- Hf6TeSe3 in Amm2: r2SCAN+rVV10 (remark: doubtful: it includes the strain energy of another functional's geometry) energy of mixing from Hf3Te2 and Hf3Se2 in the I4/mmm structure 8.081 meV/atom
- Zn2Ni2NbTi in P-3m1, +1% uniaxial strain along [1-100]: r²SCAN lowest optical phonon at the zone centre (negative if imaginary) 103.2 cm⁻¹
- KVBr6 in F-43m: HSE volume 35.8 Å³/atom
- ZnMg5Te6 in P-31m, +2% uniaxial strain along [0001]: PBEsol+D3(BJ) (remark: without LO-TO splitting) top optical phonon 300 cm-1